Simulation summary

Compound; Theory; Remark; Result
homogeneous gas reaction SiH(CH₃)₃ + CF₃ → SiH(CH₂)(CH₃)₂ + CHF₃ (abstraction route); transition-state theory with Eckart tunneling on CCSD(T)//ωB97X-D3(BJ); this method's rates of abstraction were about tenfold off measurements; "log₁₀[k∞(100 °C)/(cm³ molec⁻¹ s⁻¹)] -18.2; log₁₀[k∞(200 °C)/(cm³ molec⁻¹ s⁻¹)] -17.5; log₁₀[k∞(300 °C)/(cm³ molec⁻¹ s⁻¹)] -16.9; log₁₀[k∞(400 °C)/(cm³ molec⁻¹ s⁻¹)] -16.4"
vapor-phase oxidative addition (OA) step Rh(CH₂CHCH₂)(CO) + CH₃OH → RhH(CH₂CHCH₂)(CH₃O)(CO); transition-state theory with Eckart tunneling on r2SCAN-D4//ωB97X-D3(BJ); "the same calculation in ωB97M-V missed its lab check on rates; may be far slower at low pressure"; "log₁₀[k∞(100 °C)/(cm³ molec⁻¹ s⁻¹)] -16.0; log₁₀[k∞(200 °C)/(cm³ molec⁻¹ s⁻¹)] -15.7; log₁₀[k∞(300 °C)/(cm³ molec⁻¹ s⁻¹)] -15.5; log₁₀[k∞(400 °C)/(cm³ molec⁻¹ s⁻¹)] -15.3"
the gas-phase ligand exchange SiH2ClCH2CH3 + Zn(C2H5)2 → SiH2(CH2CH3)2 + Zn(C2H5)Cl; transition-state theory with Eckart tunneling on r2SCAN-D4//ωB97X-D3(BJ); not checked against measurements; "log₁₀[k∞(100 °C)/(cm³ molec⁻¹ s⁻¹)] -27.7; log₁₀[k∞(200 °C)/(cm³ molec⁻¹ s⁻¹)] -25.3; log₁₀[k∞(300 °C)/(cm³ molec⁻¹ s⁻¹)] -23.6; log₁₀[k∞(400 °C)/(cm³ molec⁻¹ s⁻¹)] -22.4"
gas-phase reaction IrF₆ + PH₃ → Ir(PH₂)F₅ + HF; transition-state theory with Eckart tunneling on ωB97M-V//ωB97X-D3(BJ); "this method missed its lab check on rates; needs a change of spin, so may be far slower; a path in another spin may be far faster; strong spin-orbit coupling is left out"; "log10 k_inf (quartet channel, T = 100 °C, k_inf in cm3 molecule-1 s-1) -12.4; log10 k_inf (quartet channel, T = 200 °C, k_inf in cm3 molecule-1 s-1) -12.0; log10 k_inf (quartet channel, T = 300 °C, k_inf in cm3 molecule-1 s-1) -11.7; log10 k_inf (quartet channel, T = 400 °C, k_inf in cm3 molecule-1 s-1) -11.5"
gas-phase reaction Al(CH₃)₂Cl + CH₃CH₂OH → Al(CH₃CH₂O)(CH₃)Cl + CH₄; transition-state theory with Eckart tunneling on r2SCAN-D4//ωB97X-D3(BJ); "the same calculation in ωB97M-V missed its lab check on rates; overstated, as the saddle lies below the reactants"; "log₁₀[k∞(100 °C)/(cm³ molec⁻¹ s⁻¹)] -9.8; log₁₀[k∞(200 °C)/(cm³ molec⁻¹ s⁻¹)] -10.8; log₁₀[k∞(300 °C)/(cm³ molec⁻¹ s⁻¹)] -11.5; log₁₀[k∞(400 °C)/(cm³ molec⁻¹ s⁻¹)] -11.9"
gas-phase protolysis RuCp2 + CH3C(O)OH → Ru(CH3C(O)O)Cp + CpH; transition-state theory with Eckart tunneling on ωB97M-V//ωB97X-D3(BJ); this method missed its lab check on rates; "log₁₀[k∞(100 °C)/(cm³ molec⁻¹ s⁻¹)] -42.4; log₁₀[k∞(200 °C)/(cm³ molec⁻¹ s⁻¹)] -36.4; log₁₀[k∞(300 °C)/(cm³ molec⁻¹ s⁻¹)] -32.4; log₁₀[k∞(400 °C)/(cm³ molec⁻¹ s⁻¹)] -29.6"
the gas-phase oxidative addition IrCl3 + SiH2Cl2 → Ir(SiH2Cl)Cl4; transition-state theory with Eckart tunneling on PW6B95-D3(BJ)//ωB97X-D3(BJ); "the same calculation in ωB97M-V missed its lab check on rates; overstated, as the saddle lies below the reactants; may be far slower at low pressure; strong spin-orbit coupling is left out"; "log₁₀[k∞(100 °C)/(cm³ molec⁻¹ s⁻¹)] -13.8; log₁₀[k∞(200 °C)/(cm³ molec⁻¹ s⁻¹)] -14.1; log₁₀[k∞(300 °C)/(cm³ molec⁻¹ s⁻¹)] -14.3; log₁₀[k∞(400 °C)/(cm³ molec⁻¹ s⁻¹)] -14.4"
gas-phase reaction RuF₅ + HBr → RuBrF₄ + HF; transition-state theory with Eckart tunneling on ωB97M-V//ωB97X-D3(BJ); "this method missed its lab check on rates; in ωB97M-V at 300 °C it's limited by collisions, so only an upper bound; overstated, as the saddle lies below the reactants"; "log₁₀[k∞(100 °C)/(cm³ molec⁻¹ s⁻¹)] -9.5; log₁₀[k∞(200 °C)/(cm³ molec⁻¹ s⁻¹)] -9.5; log₁₀[k∞(300 °C)/(cm³ molec⁻¹ s⁻¹)] -9.5; log₁₀[k∞(400 °C)/(cm³ molec⁻¹ s⁻¹)] -9.7"